| crystal | system | theory | change of ²⁷Al's mean shielding with volume [ppm per %] | largest ²⁷Al shielding span [ppm] |
|---|---|---|---|---|
| grossite CA2 | element: Al | r²SCAN-L | 0.88 | 58 |